Compound  Space group  Functional  Permittivity at 633 nm (ε1)  Permittivity at 633 nm (ε2)
SrPtSnGe2  I4mm  r2SCAN  0.91  15